An ordered monolayer of the carboxylic acid C3H6O2 (R-COOH → RCOO* + ½ H2, R = ethyl) on pristine Pt(111) was studied in BEEF-vdW on rev-vdW-DF2 geometries (remark: not checked against measurements; a small difference, which magnifies errors), where its ΔE per added molecule (3.75 → 4.28 molecules/nm², ΔE < 0 favorable) equals -0.1 eV and its ΔE per added molecule (4.28 → 5.00 molecules/nm², ΔE < 0 favorable) equals 0.2 eV.
An ordered monolayer of the aminosilane C14H16F17NSi (O-H* + R-SiMe2(NMe2) → O-SiMe2R* + HNMe2, R = 1H,1H,2H,2H-perfluorodecyl) on hydroxylated wurtzite ZnO(0001), with 5.6 bridging OH per nm² was studied in rev-vdW-DF2 (remark: not checked against measurements; the polar slab has an unscreened field; a small difference, which magnifies errors), where its ΔE per added molecule (2.22 → 2.77 molecules/nm², ΔE < 0 favorable) equals -1.8 eV.